When a neutral Ir vacancy (next to 6 La and 3 Sb) in LaIrSb [P31m] (27-atom cell, from the pure elements) is calculated with BLYP (remark: doubtful: it includes the strain energy of another functional's geometry), the defect formation energy is 0.55 eV.
When the orthorhombic GaAl$_2$PSb$_2$ (100) surface [Imm2, No. 44] (6.3 Å slab) is calculated with N12-SX, the ionization energy is 5.37 eV.
We ran MS-B86bl on rhombohedral BaTi$_4$S$_8$ [R-3m, No. 166] and found that its density of states within about 0.4 eV of the Fermi level is 0.512 states/eV per atom.
When a (010) film of Au6Ag5Sn (about 9 Å thick ({11-20} on the underlying hexagonal axes)) is calculated with HSE06, the calculated band gap is 0.00 eV.
When Mn substituting for Ga in Ga2S2Te [I41md] (1 in 12) is calculated with PBEsol, the substitution energy is 1.39 eV.
When the monoclinic BiSO$_3$F (010) surface [P2$_1$/m, No. 11] (3.5 Å slab) is calculated with PBEsol, the mean distance to the nearest neighbour is 1.772 Å, the distance between the film's outermost nuclei is 2.404 Å and the shortest distance between two atoms is 1.491 Å.
When tetragonal Cu$_2$MoSe$_4$ [P-42m, No. 111] is calculated with LDA, the mean electron mass is 0.94 m_e.
We ran LDA on a neutral Nb$_{\mathrm{Te}}$ center in hexagonal LiNbTe$_2$ [P6$_3$/mmc, No. 194] (32 atoms per supercell) (remark: doubtful: the moment doesn't fit the electron count, so bands are partly filled on this k-mesh) and found that its calculated gap between filled and empty levels is 0.000 eV.